Formula, Case, Theory, Remark, "log10 θeq of the intact molecule at 400 °C, neglecting reactions"
bare TiSi2(001) in the C54 phase, "MoCl5 adsorbed on a full inhibitor layer of acetic acid (bound by AcOH → C2H3O2* + H*; 3.2 per nm²), less one molecule per cell,, cell footprint 1.57 nm², gas pressure set to 10 Pa", transition-state theory on rev-vdW-DF2//r²SCAN+rVV10, not checked against measurements; the slab has a lower form; with estimated vibrations, 0.0